Calculated properties

W2C in P-31m, Mg substituting for W, 1 in 18 by GGA-PBEsol => density of states within about 0.4 eV of the Fermi level 0.478 states/eV per atom
germanium carbide in P2/m, two-dimensional crystal, 3L by rVV10 => cleavage energy 0.48 J/m2
Ba3Hf2MoO9 in P-3m1, neutral O vacancy (next to 1 Hf and 1 Mo), 30-atom cell, from the pure elements by SCAN+rVV10 (remark: doubtful: it includes the strain energy of another functional's geometry) => defect formation energy 6.30 eV
Hf₃Zr₃GaBi₂ in P6̄2m by GAM => density of states within about 0.4 eV of the Fermi level 0.435 states/eV per atom